hexagonal lanthanum oxide, complex of an aluminum dopant on a lanthanum site and the oxygen self-interstitial, charge +1, spin 1/2, about C1 symmetry, nucleus: La with 8 O at 2.31 to 2.97 Å, 2.97 Å from the atom with the most spin
functional: r²SCAN on HSE06 geometries
remark: the isotropic part lacks core polarization
¹³⁹La isotropic hyperfine coupling constant: -9.47 MHz
anisotropic ¹³⁹La hyperfine coupling constant b (A∥ = a + 2b): -1.35 MHz